## TiSi3O8 (P-6m2, No. 187), P-6m2 order with 30% unlike pairs
r2SCAN meta-GGA results
remark: doubtful: it includes the strain energy of another functional's geometry
energy relative to the P3m1 ordering with 50% unlike pairs: 0.250 meV per atom

## Co4InTl (P-6m2, No. 187)
PET-OMat-S (machine-learned potential) results
ΔH_f: 0.46 eV atom⁻¹

## Zn3Pt3Si2 (Pmmm, No. 47), at 8 GPa
DFT (PBEsol) results
theoretical electronic band gap: 0.00 eV

## MoAs (P63/mmc, No. 194)
DFT-LDA results
density of states N(E) averaged over approximately E_F ± 0.2 eV: 0.519 states/eV per atom
average electron speed at the Fermi level: 5.168 10⁵ m/s

## Al4P2AsSb (P-42m)
DFT-LDA results
theoretical electronic band gap: 0.50 eV

## TiSiO4 (P2/c, No. 13), at 4 GPa
DFT (PBEsol) results
maximum distance from O to its first-shell neighbors: 1.928 Å
ΔV/V: -1.926 %

## LaLuS3 (P21/m, No. 11)
revPBE results
theoretical electronic band gap: 1.98 eV

## Ca2In3As3 (P4mm, No. 99), +1% uniaxial strain along [110], other dimensions held
SevenNet-l3i5 (machine-learned potential) results
strain-induced change in total energy: 0.233 meV per atom
σ_uniaxial (tensile > 0): 0.279 GPa

## ZrTiVSi3 (Amm2, No. 38)
PET-OMat-S (machine-learned potential) results
softest optical mode frequency at q = 0 (negative if unstable): 164.4 cm-1

## SnSrTi2O6 (Fm-3m, No. 225)
MACE-MPA-0+D3(BJ) (machine-learned potential) results
average volume per atom: 12.1 Å³ per atom

## cubic BaCl2, +0.5% uniaxial strain along [001]
B3PW91 results
theoretical lowest direct band-gap energy E_dir: 7.454 eV

## InAuS3 (C2/c)
DFT (PBE) results
remark: without LO-TO splitting
top zone-centre optical mode: 322 cm-1

## In2GaAl3N6 (P3m1, No. 156), at 2.5 GPa
HSE06@PBE results
theoretical lowest direct band-gap energy E_dir: 2.153 eV

## Se (P3121, No. 152)
r2SCAN meta-GGA results
remark: doubtful: it relaxed to a cell whose proportions differ from the given one's by over 8%
m_h* (harmonic average over directions): 0.477 m₀
Hill shear modulus: 7.88 GPa
E_VRH: 20.02 GPa
C11: 13.74 GPa
C12: 5.50 GPa
experiment: hole mass = 1.4 m_e (trigonal, density-of-states), shear modulus = 6.6 GPa (trigonal gray, polycrystal), Young's modulus = 23.4 GPa (hexagonal, isotropic average of single-crystal elastic constants, ultrasonics), C11 = 18.7 GPa (hexagonal, single crystal, 300 K), C12 = 7.3 GPa (trigonal, single crystal, 298 K)

## ZrPtGe (F-43m, No. 216)
DFT-LDA results
crystal density: 10.56 g/cm^3
average nearest-neighbor distance ⟨d_NN⟩: 2.636 Å
a-axis lattice constant: 6.088 Å
mean Zr-site bond distance (CN = 4): 2.636 Å

## PbGe2SiO8 (C2), +0.5% uniaxial strain along [100]
DFT (PBE) results
electron band mass: 0.69 m₀

## CoPd (P-6m2, No. 187), -2.4% uniaxial strain along [11-20]
DFT (PBEsol) results
theoretical electronic band gap: 0.00 eV
experiment: unstrained Pd0.5Co0.5 (alloy): band gap = 0 eV (metallic, no gap)

## CuAgBr2 (P-4m2, No. 115)
DFT (PBEsol) results
crystal density: 5.488 g/cm^3
average nearest-neighbor distance ⟨d_NN⟩: 2.484 Å
a-axis lattice constant: 4.051 Å
c-axis length: 6.107 Å
mean Br-site bond distance (CN = 4): 2.541 Å

## Sb2Se3, two-dimensional structure, -1% biaxial strain in its plane
DFT (PBE) results
theoretical lowest direct band-gap energy E_dir: 0.896 eV

## WZr4C5 (R-3m, No. 166)
DFT (PBEsol) results
density of states N(E) averaged over approximately E_F ± 0.2 eV: 0.238 states/eV per atom

## In4Te2SeS (P3m1, No. 156)
PBE+D3(BJ) results
average nearest-neighbor distance ⟨d_NN⟩: 2.720 Å
a-axis lattice constant: 4.135 Å
c-axis length: 16.76 Å
mean In-site bond distance (CN = 4): 2.740 Å

## Ag2Cu3Se4 (P-43m, No. 215), -0.8% biaxial strain in the (001) plane
SevenNet-l3i5 (machine-learned potential) results
strain-induced change in total energy: 0.180 meV per atom
average in-plane stress (tensile positive): -0.165 GPa

## WNbSi2 (Pmc21, No. 26)
MACE-MPA-0 (machine-learned potential) results
Hill shear modulus: 71.01 GPa
E_VRH: 191.2 GPa
Poisson's ratio (Hill): 0.346
polycrystalline longitudinal elastic wave velocity v_l: 5.690 km s⁻¹
polycrystalline shear wave velocity: 2.762 km s⁻¹
Θ_D (elastic): 375.9 K

## palmierite-type Sr3V2O8
PET-MAD-S 1.6 (machine-learned potential) results
C44: 36.14 GPa
Poisson's ratio (Hill): 0.310
polycrystalline longitudinal elastic wave velocity v_l: 5.629 km s⁻¹
polycrystalline shear wave velocity: 2.954 km s⁻¹
Θ_D (elastic): 407.8 K

## MoWO5 (Amm2)
r2SCAN meta-GGA results
density of states N(E) averaged over approximately E_F ± 0.2 eV: 0.291 states/eV per atom

## CuIn2AsS2 (I-4m2, No. 119), on the lattice of CuIn2SbS2
PET-MAD-S 1.6 (machine-learned potential) results
softest optical mode frequency at q = 0 (negative if unstable): 56.43 cm-1

## ordered Ga0.125Al0.875 (Cmmm, No. 65), -3% uniaxial strain along [010]
MACE-MPA-0 (machine-learned potential) results
strain-induced change in total energy: 3.472 meV per atom
σ_uniaxial (tensile > 0): -2.352 GPa

## Ga3Al3NP5 (Cm, No. 8)
PBE0@PBE results
theoretical lowest direct band-gap energy E_dir: 1.406 eV

## Cs2SrV4O12 (P4/mmm), at 1.5 GPa
DFT (PBEsol) results
ΔV/V: -2.629 %

## CuAl3 (C2/m)
EAM (force field) results
Hill shear modulus: 62.54 GPa
E_VRH: 164.8 GPa
Poisson's ratio (Hill): 0.318
polycrystalline longitudinal elastic wave velocity v_l: 7.405 km s⁻¹
polycrystalline shear wave velocity: 3.828 km s⁻¹
Θ_D (elastic): 528.7 K

## Hf2CN (Cm)
DFT-LDA results
remark: doubtful: it includes the strain energy of another functional's geometry
ΔH_f: -1.65 eV atom⁻¹

## Ti4CoAl7 (Pmmm, No. 47)
DFT (PBEsol) results
remark: not the ground state
average volume per atom: 15.1 Å³ per atom